* SrLa3Te4 (Cmmm): r2SCAN+rVV10 energy width of the hyperbolic regime 0.00 eV, chroma 23, CIE 1976 lightness (L*) 42, a* (redness/greenness) 22, b* component in CIE L*a*b* color space -6, minimum principal-axis plasma energy ħω_p,min 3.67 eV